Within SG4, a neutral S-on-Sb antisite (site 2 of 4) in Sb4SSe3Te2 (Cm) (30-atom cell) is found to have a computed electronic gap between occupied and empty levels of 0.000 eV. Within rev-vdW-DF2, a Sb dopant on a Sn site (SbSn) (site 1 of 2) in monoclinic Sn4Pb2S3Se3 (P2/m) (on 1 of 8 sublattice sites) is found to have a computed electronic gap between occupied and empty levels of 0.000 eV.